Simulation summary

CdI2-type CaI2 in P-3m1 by HSE06+D3 -> volume per atom 42.2 A^3/atom
C6 Ge5 W1 in No. 21, at p = 12 GPa by DFT-HSE06 -> volume per atom 11.6 A^3/atom